Computed values

The reaction [C6H4N3]* + Ru(EtCp)2 → EtCp* + [C6H4N3]Ru(EtCp) (Ru(EtCp)2 = bis(ethylcyclopentadienyl)ruthenium) at a full inhibitor layer of benzotriazole (bound by benzotriazole + OH* → C6H4N3* + H2O; 2.1 per nm²) on amorphous SiO2 with 4.1 OH per nm² (1.45 nm² cell, gas at 10 Pa) was studied in transition-state theory on optB88-vdW//r2SCAN+rVV10 (remark: not checked against measurements; a higher saddle may lie on the way; from a constrained structure, not a true saddle; one patch of a glass that a learned potential made; the slab has a lower form; with estimated vibrations), where its common logarithm of the forward reaction rate coefficient (per second, from the adsorbed state) at 250 °C equals -31.1.
Within transition-state theory on rev-vdW-DF2//r2SCAN+rVV10, the reaction Ru(EtCp)* + H2 → RuH* + EtCpH on amorphous Si3N4 with 4.3 NH2 and 4.3 NH per nm², carrying the product of N-H* + Ru(EtCp)2 → N-Ru(EtCp)* + EtCpH (10 Pa gas pressure, 1.16 nm² cell) (remark: not checked against measurements; its edge-sharing tetrahedra may be unusually reactive; one patch of a glass that a learned potential made; the precursor's own reaction is doubtful; the slab has a lower form; with estimated vibrations) is found to have a common logarithm of the forward reaction rate coefficient (per second, from the adsorbed state) at 250 °C of 2.4.
The reaction [C2H5S]* + Ru(tmm)(CO)3 → [C2H5S]Ru(tmm)(CO)2* + CO (Ru(tmm)(CO)3 = tricarbonyl(trimethylenemethane)ruthenium) at a full inhibitor layer of ethanethiol (bound by EtSH → C2H5S* + ½ H2; 6.3 per nm²) on Ru(0001) (clean surface) (10 Pa gas pressure, 1.57 nm² cell) was studied in transition-state theory on optB88-vdW//r2SCAN+rVV10 (remark: not checked against measurements; from a constrained structure, not a true saddle; with estimated vibrations), where its common logarithm of the forward reaction rate coefficient (per second, from the adsorbed state) at 250 °C equals -35.4.
Within transition-state theory on HSE06-D3(BJ)//r2SCAN+rVV10, the reaction O-[C3H9Si]* + MoO2Cl2 → O-MoOCl2(O[C3H9Si])* at a full inhibitor layer of (dimethylamino)trimethylsilane (bound by SiMe3(NMe2) + H* → SiC3H9* + C2H7N; 2.7 per nm²) on native oxide of molybdenum, modeled as amorphous MoO3 with 4.1 OH per nm² (10 Pa gas pressure, 1.46 nm² cell) (remark: not checked against measurements; from a constrained structure, not a true saddle; one patch of a glass that a learned potential made; with estimated vibrations) is found to have a common logarithm of the forward reaction rate coefficient (per second, from the adsorbed state) at 400 °C of 5.9.